[optB88-vdW//r²SCAN+rVV10] pristine TiN(100), reaction [C11H19O2]* + Ru(tmm)(CO)3 → [C11H19O2]Ru(tmm)(CO)2* + CO (Ru(tmm)(CO)3 = tricarbonyl(trimethylenemethane)ruthenium) at a full inhibitor layer of 2,2,6,6-tetramethyl-3,5-heptanedione (enol) (bound by Hthd → C11H19O2* + ½ H2; 1.7 per nm²), supercell area of 1.78 nm² (remark: not checked against measurements; from a constrained structure, not a true saddle): apparent barrier (transition state vs. separated reactants) = 3.88 eV, barrier height measured from the adsorbed state = 4.52 eV
[transition-state theory on optB88-vdW//r²SCAN+rVV10] amorphous Si3N4 surface with 4.3 NH2 nm⁻² and 4.3 NH nm⁻², reaction N-H* + CCTBA → N-Co2(CO)6(C6H10·H)* (with further changes of bonds; CCTBA = dicobalt hexacarbonyl tert-butylacetylene), at a gas pressure of 10 Pa, in a 1.16 nm² simulation cell (remark: r2SCAN+rVV10 missed its lab check on sticking probabilities; a higher saddle may lie on the way; a lower path may exist; a lower, reacted state exists; its edge-sharing tetrahedra may be unusually reactive; one patch of a glass that a learned potential made; the slab has a lower form; with estimated vibrations): common logarithm of the forward reaction rate coefficient (per second, from the adsorbed state) at 250 °C = -6.4
[transition-state theory on optB88-vdW//r²SCAN+rVV10] a-Al2O3 with an OH site density of 7.2 sites/nm², reaction [C2H3O2]* + MoO2(acac)2 → acac* + [C2H3O2]MoO2(acac)* (MoO2(acac)2 = bis(acetylacetonato)dioxomolybdenum) at a full inhibitor layer of acetic acid (bound by AcOH + OH* → C2H3O2* + H2O; 5.4 per nm²), at a gas pressure of 10 Pa, in a 1.11 nm² simulation cell (remark: not checked against measurements; a higher saddle may lie on the way; crowded by its periodic images; from a constrained structure, not a true saddle; one patch of a glass that a learned potential made; the reference layer relaxed to a lower form; the slab has a lower form; with estimated vibrations): common logarithm of the forward reaction rate coefficient (per second, from the adsorbed state) at 250 °C = -16.6
[transition-state theory on r²SCAN+rVV10] surface-hydroxylated (-111)-oriented monoclinic HfO2 carrying 2.3 terminally bound and 2.3 bridged OH per nm², reaction O-H* + HfCl4 → O-HfCl3* + HCl at a full inhibitor layer of butanethiol (bound by BuSH + OH* → C4H9S* + H2O; 3.8 per nm²), at a gas pressure of 10 Pa, in a 1.31 nm² simulation cell (remark: not checked against measurements; from a constrained structure, not a true saddle; the true top may be higher; with estimated vibrations): log10 of the frequency factor for reaction of the adsorbed molecule in s⁻¹ at 250 °C = 13.1, common logarithm of the forward reaction rate coefficient (per second, from the adsorbed state) at 250 °C = -2.3
[transition-state theory on r²SCAN+rVV10] bare Ru(0001), reaction TiBr4 → TiBr3* + Br* at a full inhibitor layer of (dimethylamino)trimethylsilane (bound by SiMe3(NMe2) → SiC5H14N* + ½ H2; 1.9 per nm²), 1.57 nm² cell, gas at 10 Pa (remark: not checked against measurements; from a constrained structure, not a true saddle; the inhibitors move aside, over an unknown barrier; the top may be a constrained point on the way into the layer; with estimated vibrations): base-10 logarithm of the reverse rate coefficient in s⁻¹ at 400 °C = -1.9
[transition-state theory on optB88-vdW//r²SCAN+rVV10] bare tungsten(110), MoCl5 adsorbed on a full inhibitor layer of CF3C2H4SH (bound by CF3C2H4SH → C3H4SF3* + ½ H2; 6.1 per nm²), at a gas pressure of 10 Pa, in a 1.48 nm² simulation cell (remark: not checked against measurements; with estimated vibrations): log10 of the equilibrium fractional coverage of the molecular (non-dissociated) precursor state at 400 °C, ignoring its reactions = -10.4
[optB88-vdW//r²SCAN+rVV10] bare copper(111), reaction C4H11O3Si* → C4H9* + H2O3Si* at a full inhibitor layer of butyltrihydroxysilane (bound by Si(nBu)(OH)3 → SiC4H11O3* + ½ H2; 5.4 per nm²), supercell area of 1.48 nm² (remark: r2SCAN+rVV10 missed its lab check on layers' densities and losses; the reference surface relaxed to a lower form): kinetic barrier = 2.92 eV
[optB88-vdW//r²SCAN+rVV10] amorphous SiO2 with 4.1 OH per nm², reaction [C8H18O3P]* + Mo(CO)6 → [C8H18O3P]Mo(CO)5* + CO at a full inhibitor layer of octylphosphonic acid (bound by OctPO3H2 + OH* → PC8H18O3* + H2O; 4.1 per nm²), 1.45 nm² cell (remark: not checked against measurements; a higher saddle may lie on the way; one patch of a glass that a learned potential made; the slab has a lower form): apparent barrier (transition state vs. separated reactants) = 2.61 eV, barrier height measured from the adsorbed state = 3.30 eV
[transition-state theory on rev-vdW-DF2//r²SCAN+rVV10] model of the native oxide film on cobalt, wurtzite CoO(0001) with bridging OH at a surface density of 5.7 nm⁻², MoO2Cl2 adsorbed on a full inhibitor layer of acetylacetone (enol) (bound by Hacac + OH* → C5H7O2* + H2O; 2.8 per nm²), at a gas pressure of 10 Pa, in a 1.40 nm² simulation cell (remark: not checked against measurements; this method nearly closes the oxide's gap; with estimated vibrations): log10 of the equilibrium fractional coverage of the molecular (non-dissociated) precursor state at 400 °C, ignoring its reactions = 0.0
[rev-vdW-DF2//r²SCAN+rVV10] bare Mo(110), reaction Si(OH)(OtBu)3 → Si(OtBu)3* + OH* (Si(OH)(OtBu)3 = tris(tert-butoxy)(hydroxy)silane) at a full inhibitor layer of aniline (bound by aniline → C6H6N* + ½ H2; 2.6 per nm²), 1.54 nm² cell (remark: not checked against measurements; an unconfirmed saddle; the inhibitors move aside, over an unknown barrier): apparent barrier (transition state vs. separated reactants) = 2.41 eV, barrier height measured from the adsorbed state = 3.25 eV, inhibitor-induced shift in transition-state energy (inhibited minus uninhibited surface, each at its best site) = 3.99 eV
[transition-state theory on optB88-vdW//r²SCAN+rVV10] bare C54 TiSi2(001) surface, reaction MoO2Cl2 → MoO2Cl* + Cl* at a full inhibitor layer of bis(dimethylamino)dimethylsilane (bound by SiMe2(NMe2)2 → SiC4H12N* + C2H6N*; 1.3 per nm²), at a gas pressure of 10 Pa, in a 1.57 nm² simulation cell (remark: not checked against measurements; an upper limit; the slab has a lower form; with estimated vibrations): log10 of the site-normalized net reaction rate in s⁻¹ at 250 °C, with competing channels neglected = 4.2, log10 of the site-normalized net reaction rate in s⁻¹ at 400 °C, with competing channels neglected = 4.2, log10 of the site-normalized net reaction rate in s⁻¹ at 550 °C, with competing channels neglected = 4.1
[r²SCAN+rVV10] AlN(0001), with NH2 on three in four of the top Al atoms and NH3 on the rest, carrying the product of N-H* + MoO2(acac)2 → N-MoO(OH)(acac)2*, reaction MoO(OH)(acac)2* + H2 → MoHO(acac)2* + H2O, supercell area of 1.00 nm² (remark: the polar slab has an unscreened field; the precursor's own reaction is doubtful; the reference surface relaxed to a lower form): Bader charge of the reacting Mo atom at the transition state = 2.55 e, Bader charge of the reacting O atom at the transition state = -1.14 e